DFT results

an O vacancy with Mg in place of Hf beside it near the interface of amorphous HfO2 on amorphous In2O3, 0.6 Å into the amorphous In2O3 from interface 1 by hybrid DFT (HSE06) (remark: one site in one model; a metastable level; the glass itself may hold the carrier; a nearby site is lower; a lower state of another sort isn't counted; this method missed its lab check) => transition level above valence band of amorphous In2O3 (+1/0) 1.12 eV